Computed values

Crystal; Space group; Method; E_f [eV/atom]
Pb(PF6)2; P-4m2; r2SCAN+rVV10; -2.79
orthorhombic CuFePd3; Cmcm, No. 63; r2SCAN meta-GGA; -0.16
In6Sn2Bi; C2/c; r2SCAN meta-GGA; 0.05
cubic AuPdSnY; F-43m, No. 216; r2SCAN meta-GGA; -0.78
Y2MgSnN; P4/mmm; r2SCAN meta-GGA; -1.06
hexagonal Bi2PtZr6; P-62m, No. 189; r2SCAN meta-GGA; -0.61
rhombohedral Cl6MnNaRb3; R-3m, No. 166; r2SCAN+U+rVV10; -2.01
Cs2ReOCl5; I4mm; r2SCAN+rVV10; -1.73
rhombohedral In3MnS8Tl4; R-3m, No. 166; r2SCAN meta-GGA; -0.69
Ca6YSe8; Fm-3m; r2SCAN+rVV10; -2.15
rhombohedral I6In2NpTl; R3, No. 146; r2SCAN+U; -0.92
monoclinic B2Se4Sr; Cc, No. 9; r2SCAN meta-GGA; -0.80
tetragonal Au4Cu5; I4/mmm, No. 139; r2SCAN meta-GGA; -0.04
orthorhombic RaSe3V; Cmc2_1, No. 36; r2SCAN+rVV10; -1.47
cubic GaIrRuTi; F-43m, No. 216; r2SCAN meta-GGA; -0.88
trigonal CsLuMo2O8; P-3m1, No. 164; r2SCAN meta-GGA; -2.62